{"formula": "BaSr2Sn3O9", "sg": "P-3m1, No. 164", "xc": "AM05", "remark": "doubtful: it includes the strain energy of another functional's geometry", "energy of mixing from BaSnO3 and SrSnO3 in the Pm-3m structure [meV/atom]": 1.192}